Q: What does transition-state theory on ωB97M-V//r2SCAN+rVV10 give for the reaction O-H* + Ru(EtCp)2 → O-Ru(EtCp)* + EtCpH (Ru(EtCp)2 = bis(ethylcyclopentadienyl)ruthenium) at a full inhibitor layer of 1,2,4-triazole (bound by triazole + OH* → C2H2N3* + H2O; 3.4 per nm²) on a-SiO2 slab with 4.1 surface OH per nm² (cell footprint 1.45 nm², gas pressure set to 10 Pa) (remark: not checked against measurements; from a constrained structure, not a true saddle; one patch of a glass that a learned potential made; the slab has a lower form; with estimated vibrations)?
A: The log10 of the rate constant of the reaction from the adsorbed state in s⁻¹ (250 °C) is -49.8.

Task: estimate the optB88-vdW//r2SCAN+rVV10 result for the reaction O-H* + RuCp2 → O-Ru(C5H5)* + CpH (RuCp2 = bis(cyclopentadienyl)ruthenium) on OH- and NH-terminated β-Si3N4(0001) (6.0 OH/nm², 6.0 NH/nm²) (1.50 nm² of surface per supercell) (remark: not checked against measurements; the slab has a lower form).
Answer: reaction energy (from the separated reactants to the adsorbed products) 0.26 eV, reaction energy (from the separated reactants to the separated products) 1.77 eV and desorption energy of the gaseous product 1.51 eV

Task: estimate the ωB97M-V/SMD//B3LYP-D4 with no outer waters result for aqueous [Ba(C6H5O7)(H2O)5]⁻ (distorted dodecahedral, singlet, ligand bound by 1 alcohol OH and 2 carboxyl O, protonated at coordinated alcohol O; ligand, in any protonation state: citrate).
Answer: lowest Wiberg bond order from Ba to the ligand's carboxyl O 0.04, highest Wiberg bond order from Ba to the ligand's carboxyl O 0.05, Wiberg bond order from Ba to the ligand's alcohol OH 0.04 and Wiberg bond order from Ba to water 0.04

Task: estimate the r2SCAN+rVV10 result for a free-standing (100) slab of cubic (Fm-3m) ZrO2 with 4 cation layers (pristine surface) (remark: not checked against measurements; the film left that phase as it relaxed, and what it became depends on the search).
Answer: spacing between cation layers 1 and 2 (counted from the surface, mean of both faces) 2.652 Å and spacing between cation layers 2 and 3 (counted from the surface, mean of both faces) 2.642 Å

Q: What does r2SCAN+rVV10 give for the etch step (*Si)2(*SiF)GeF → the surface without it + GeF2(g) (GeF2 leaving, with its neighbour's F; Ge in place of the reacting Si atom) on Si(100)-(2×1):F with one F on each dimer atom (periodic surface cell, 1.18 nm² in area) (remark: not checked against measurements; for the first to leave a perfect terrace)?
A: The reaction energy (to the adsorbed products, before desorption) is 4.07 eV.

Task: estimate the RPBE on rescaled rev-vdW-DF2 geometries result for an interstitial nitrogen impurity just beneath the (110) face of molybdenum (5.3 N/nm² adlayer (3 per cell), weakest-bound atom placed in its most stable position at most 2.15 Å beneath the surface, all others adsorbed) (remark: the same calculation in rev-vdW-DF2 missed its lab check on pure metals).
Answer: energy relative to N on the surface 1.55 eV

Task: estimate the ωB97M-V//ωB97X-D3(BJ) result for gaseous Fe(C2H4)(CO)3⁻ (anion of: tricarbonyl(ethylene)iron).
Answer: ground-state spin multiplicity 2

Task: estimate the r2SCAN with semicore states result for an O atom (bonded to 1 In, 1 Ga and 1 Zn at 1.81 to 2.05 Å) in non-crystalline In–Ga–Zn oxide with [In]:[Ga]:[Zn] = 3:2:1 (defect-free, melt-quenched sample 1) (remark: such values missed their lab check; a learned potential made the glass).
Answer: quadrupole coupling C_Q of ¹⁷O 3.59 MHz